Computed values

Task: estimate the MACE-MPA-0 (machine-learned potential) result for monoclinic sodium cobalt nickel oxide (Na2CoNiO4) [#12] (under +3.6% shear between [100] and [010]).
Answer: strain energy per atom 2.220 meV atom⁻¹ and shear stress component 1.923 GPa

Task: estimate the DFT-PBEsol result for trigonal MgHg5S2Te4 [#156] (-1.2% biaxial strain parallel to (0001)).
Answer: strain energy per atom 2.259 meV atom⁻¹ and average of the two in-plane principal stresses (tension taken as positive) -0.920 GPa

Q: What does DFT-PBEsol give for tetragonal SrPtCuGa2 intermetallic [#129] (+0.5% biaxial strain parallel to (001))?
A: The strain energy per atom is 0.267 meV atom⁻¹ and the average of the two in-plane principal stresses (tension taken as positive) is 0.290 GPa.

Q: What does DFT-PBEsol give for orthorhombic Ta3W2Mo intermetallic [#65] ((100) biaxial strain, ε_∥ = +1%, ε_⊥ = 0) (remark: doubtful)?
A: The strain energy per atom is 5.563 meV atom⁻¹.

Task: estimate the EAM (force field) result for trigonal Co8NiAg intermetallic [#156] (+2% biaxial strain parallel to (11-20)).
Answer: strain energy per atom 7.312 meV atom⁻¹ and average of the two in-plane principal stresses (tension taken as positive) 5.002 GPa

Task: estimate the PET-OMat-S (machine-learned potential) result for monoclinic Ni2AgCu5 intermetallic [#12] (+1% strain applied along the [001] axis).
Answer: strain energy per atom 0.536 meV atom⁻¹ and σ_uniaxial (tensile > 0) 1.432 GPa

Task: estimate the DFT (r2SCAN) result for TaNbAs2 [Imm2] (-2.4% biaxial strain in the (001) plane).
Answer: strain energy per atom 21.42 meV atom⁻¹ and average of the two in-plane principal stresses (tension taken as positive) -8.372 GPa

Task: estimate the PET-OMat-S (machine-learned potential) result for orthorhombic La3TiO4Cl5 [#62] (-3% biaxial strain parallel to (100)).
Answer: strain energy per atom 12.86 meV atom⁻¹ and average of the two in-plane principal stresses (tension taken as positive) -3.585 GPa

Q: What does DFT (r2SCAN) give for FrAgSnCl2F4 [C2] (+1.6% biaxial strain in the (001) plane, other dimensions held)?
A: The strain energy per atom is 1.769 meV atom⁻¹ and the average of the two in-plane principal stresses (tension taken as positive) is 0.660 GPa.

Task: estimate the PET-OMAD-S (machine-learned potential) result for hexagonal In5C3N [#186] (+1.5% biaxial strain parallel to (10-10)).
Answer: strain energy per atom 4.042 meV atom⁻¹ and average of the two in-plane principal stresses (tension taken as positive) 2.542 GPa

Task: estimate the DFT-PBEsol result for trigonal MgZn5Se2Te4 [#156] (+0.75% strain applied along the [1-100] axis).
Answer: strain energy per atom 0.244 meV atom⁻¹ and σ_uniaxial (tensile > 0) 0.450 GPa

Task: estimate the PET-MAD-S 1.6 (machine-learned potential) result for monoclinic BaCF [#12] (under +1.5% shear between [100] and [010]).
Answer: strain energy per atom 0.441 meV atom⁻¹ and shear stress component 0.404 GPa

Task: estimate the DFT-PBEsol result for hexagonal cadmium(II) telluride (under +4.5% shear between [0001] and [11-20]).
Answer: strain energy per atom 2.512 meV atom⁻¹ and shear stress component 0.531 GPa

Task: estimate the Buckingham (force field) result for anatase (titanium(IV) oxide) (under +2.25% shear between [001] and [110]).
Answer: strain energy per atom 0.453 meV atom⁻¹ and shear stress component 0.573 GPa

Task: estimate the DFT (r2SCAN) result for monoclinic Cu4ZnHgSn2Se6Te2 [#8] (-1.5% strain applied along the [010] axis).
Answer: strain energy per atom 1.162 meV atom⁻¹ and σ_uniaxial (tensile > 0) -0.951 GPa

Task: estimate the PET-OMAD-S (machine-learned potential) result for tetragonal TiPt2Al5 intermetallic [#139] (+2.4% strain applied along the [100] axis).
Answer: strain energy per atom 3.686 meV atom⁻¹ and σ_uniaxial (tensile > 0) 3.368 GPa

Task: estimate the PET-OMat-S (machine-learned potential) result for orthorhombic Ba3SrGe2O8 [#38] (under +3% shear between [100] and [010]).
Answer: strain energy per atom 1.975 meV atom⁻¹ and shear stress component 1.404 GPa

Task: estimate the EAM (force field) result for Ag4Co [Ibam] (-0.75% uniaxial strain along [100]).
Answer: strain energy per atom 0.168 meV atom⁻¹ and σ_uniaxial (tensile > 0) -0.431 GPa

Task: estimate the SevenNet-l3i5 (machine-learned potential) result for ScInAlN3 [P3m1] (-2.4% uniaxial strain along [0001]).
Answer: strain energy per atom 2.815 meV atom⁻¹ and σ_uniaxial (tensile > 0) -2.607 GPa

Q: What does DFT-PBEsol give for Y2BiO2 [I4/mmm] (+2.4% uniaxial strain along [100]) (remark: doubtful)?
A: The strain energy per atom is 2.676 meV atom⁻¹.

Task: estimate the DFT-PBEsol result for tetragonal zirconium tantalum germanide (Zr5TaGe4) [#83] ((001) biaxial strain, ε_∥ = +2%, ε_⊥ = 0).
Answer: strain energy per atom 14.75 meV atom⁻¹ and average of the two in-plane principal stresses (tension taken as positive) 6.439 GPa

Q: What does DFT-PBEsol give for trigonal cadmium zinc oxide (CdZn7O8) [#156] (+2% biaxial strain parallel to (11-20))?
A: The strain energy per atom is 5.483 meV atom⁻¹ and the average of the two in-plane principal stresses (tension taken as positive) is 3.763 GPa.

Task: estimate the DFT (LDA) result for tetragonal Fe2Co5Ni intermetallic [#139] (-3% [001] uniaxial strain, lateral dimensions fixed).
Answer: strain energy per atom 9.781 meV atom⁻¹ and σ_uniaxial (tensile > 0) -9.702 GPa

Task: estimate the SevenNet-l3i5 (machine-learned potential) result for rutile VO2 [P42/mnm] (+2.4% uniaxial strain along [110], other dimensions held).
Answer: strain energy per atom 8.060 meV atom⁻¹ and σ_uniaxial (tensile > 0) 10.03 GPa